## TiHg (space group P4/mmm), no spin
DFT (r2SCAN) results
enthalpy of formation: -0.05 eV/atom